Simulation summary

Formula	System	Functional	Remark	Result
Pt_i in amorphous TaN	relaxed from the largest voids, mean over sites	PBEsol on r²SCAN geometries	not checked against measurements; a learned potential made the glass	solution energy relative to bulk Pt 0.35 eV
amorphous gallium-zinc oxide (2:1 Ga:Zn)	H atom (neighbours Ga at 1.60 Å (which has 3 O), Ga at 2.00 Å (3 O); nearest O at 2.62 and 2.83 Å) at an O vacancy holding one H (charge 0; as H on metal; the missing O was bonded to 3 Ga; nearest metals Ga at 1.6 Å, Ga at 2.1 Å, Ga at 2.1 Å, Zn at 3.4 Å and Ga at 3.5 Å)	DFT (r2SCAN)	not checked against measurements; a learned potential made the glass; this form is never the stable one in HSE06	Fermi contact term of the ¹H hyperfine interaction 75.8 MHz; principal hyperfine parameter Aii of ¹H (smallest in magnitude) 65.4 MHz; ¹H A-tensor principal value (middle by absolute value) 67.1 MHz; principal value of A(¹H) with the largest magnitude 94.9 MHz
lone Rh ad-atom directly on InAs(110), with no layer in between	-	transition-state theory on r²SCAN+rVV10	this method missed its lab check on barriers; the adatom is metastable, as it's lower once it enters or rearranges the surface; it lies within the top layers, so is no ordinary adatom	jump rate per path along the easiest diffusion direction at 25 °C 260 s⁻¹; jump rate per path along the easiest diffusion direction at 100 °C 25000 s⁻¹; jump rate per path along the easiest diffusion direction at 250 °C 4.6e+06 s⁻¹; jump rate per path along the easiest diffusion direction at 400 °C 8.1e+07 s⁻¹
reaction SiH3N(CH3)2(a) → SiH2N(CH3)2(a) + H(a) on δ-Ni2Si(100), Ni termination, b < a < c axis convention	-	harmonic transition-state theory on optB88-vdW//rev-vdW-DF2	the same calculation in rev-vdW-DF2 missed its lab check on barriers; it probably has a faster way to split	log10 kf(200 °C) in s⁻¹ 12.6; log10 kf(300 °C) in s⁻¹ 12.8; log10 kf(400 °C) in s⁻¹ 13.0; base-10 logarithm of the per-site reverse rate constant in s⁻¹ at 300 °C and unit coverages 9.0; log10 of the reactive sticking coefficient at 300 °C 0.0
the aqueous cleavage of the Ga-P bond of GaCl2(H2O)-PH2 (a cluster model of GaP) by acid hydrolysis with H3O⁺	3 further explicit waters, etchant at 1 mol/L, hydrolysis	B3LYP-D4/C-PCM	this method missed its lab check; the metal has fewer neighbors than in many solids, so may react far more easily than its film; the metal may hold too few waters; ωB97M-V's barriers on metals are below measured ones	free-energy increase ΔG at 25 °C between the two states identified by ωB97M-V as setting the barrier 43.1 kJ mol⁻¹
amorphous gallium-zinc oxide (5:1 Ga:Zn)	Ga atom (bonded to 4 O at 1.79 to 1.89 Å) (the higher in coupling of 2 such), defect-free, quenched sample 2	LAK on r²SCAN geometries	such values missed their lab check; a learned potential made the glass	⁷¹Ga NMR quadrupolar coupling parameter C_Q 19.5 MHz
otherwise H-covered Si(001)-2×1	band of the antisymmetric stretch of H bonded to Ge and Si (one mode per cell) at the reacting site after the step Cl* + H* → HCl(g) (with both atoms from the first of two neighbouring top atoms that aren't dimerised (SiH-Cl and GeH-H); each site atom also has an outer H), 2.4 nm² cell	r²SCAN+rVV10	the product may have lower forms	ν̃_harm 1487 cm⁻¹; harmonic wavenumber after deuteration (H → D) 1053 cm⁻¹
Rh(Me-amd)(CO)2/N2H4 process for thermal Rh ALD on Rh(111)	doses: 10 Pa for 2 s then 100 Pa for 10 s, with 5 s purges, Me-amd: N,N'-dimethylacetamidinate	a mean-field microkinetic model on r²SCAN+rVV10//rev-vdW-DF2 (worse than guessing on published processes)	this model missed its lab check; the model has no sink for the precursor's carbon, so any that stays limits growth; the slab's lower magnetic state isn't used; no growth of Rh; that may be false, as this functional puts deposition too far uphill; not yet steady	net Rh atom uptake per ALD cycle at 100 °C 0.0066 atoms/nm²
β-Si3N4(0001) with 6.0 OH and 6.0 NH per nm²	reaction O-[C4H12NSi]* + MoO2Cl2 → O-MoOCl2(O[C4H12NSi])* at a full inhibitor layer of bis(dimethylamino)dimethylsilane (bound by SiMe2(NMe2)2 + H* → SiC4H12N* + C2H7N; 2.0 per nm²), less one molecule per cell,, 1.50 nm² cell	r²SCAN+rVV10	the slab has a lower form	net Bader charge of the reacting Si atom at the TS 3.01 e; net Bader charge of the reacting Mo atom at the TS 2.56 e
amorphous indium-gallium oxide (1:1 In:Ga)	13 O atoms (those within 4 Å of the defect) at an O vacancy (charge 0; the missing O was bonded to 1 In and 2 Ga; nearest metals Ga at 1.7 Å, Ga at 1.7 Å, In at 2.5 Å, In at 2.9 Å and Ga at 3.2 Å)	DFT (r2SCAN)	not checked against measurements; a learned potential made the glass	average initial-state O 1s BE shift vs. the same atoms in the defect-free cell -0.06 eV
gas-phase reaction of Ir(acac)(CO)2 with BH3 to give IrH(CO)2 and BH2OC(CH3)(CHC(CH3)(O)) by ligand exchange	acac: acetylacetonate	ωB97M-V//ωB97X-D3(BJ)	not checked against measurements	enthalpy of the singlet transition state for step 1 of 2 relative to the separated reactants at 298 K -23.5 kJ mol⁻¹
gas-phase dissociation InMe(nBu) → InMe + nBu	-	PBE0-D3(BJ)//ωB97X-D3(BJ)	not checked against measurements	bond dissociation energy at 0 K 0.92 eV